According to r²SCAN+rVV10, antipolar orthorhombic (Pbca) ZrO2 doped with 6.25 cat.% Sc, charge-compensated by oxygen vacancies on 1.56% of the O sites (lattice-matched to the polar phase's (001) plane under 0% biaxial strain, own minimum-energy orientation, cation disorder from a single Zr30Sc2O63 SQS) has a mean Bader charge of Sc of 2.11 e, a mean Bader charge of Zr of 2.69 e and a mean Bader charge of O of -1.35 e. According to r²SCAN+rVV10, polar Pca2₁ Hf0.5Zr0.5O2 containing Sc on 6.25% of cation sites together with compensating O-site vacancies on 1.56% of O sites (lattice-matched to the polar phase's (001) plane under -3% biaxial strain, own minimum-energy orientation, cation disorder from a single Hf15Zr15Sc2O63 SQS) has a mean Bader charge of Sc of 2.11 e, a mean Bader charge of Hf of 2.72 e, a mean Bader charge of Zr of 2.68 e and a mean Bader charge of O of -1.35 e. According to r²SCAN+rVV10, the tetragonal (P42/nmc) phase of HfO2 doped with Sc on 6.25% of cation sites, with 1.56% of the O sites vacant for charge compensation (lattice-matched to the polar phase's (001) plane under -2% biaxial strain, own minimum-energy orientation, cation disorder from a single Hf30Sc2O63 SQS) has a mean Bader charge of Sc of 2.12 e, a mean Bader charge of Hf of 2.74 e and a mean Bader charge of O of -1.37 e.